According to RPBE ΔSCF on r2SCAN+rVV10 geometries, an Ir atom (bonded to 5 C, and to 3 Ir of the surface) of intact adsorbed (1,3-cyclohexadiene)(methylcyclopentadienyl)iridium on bare Ir(111) slab (coverage = 0.98/nm2) (remark: not checked against measurements; partly dissociated, with a bond stretched by over 18%; less sure for a transition metal in a compound) has a core-level Ir 4f7/2 binding-energy shift (relative to Ir bonded to 9 C in gaseous Ir(MeCp)(chd), after adding the adsorbate-free surface's work function) of -0.33 eV.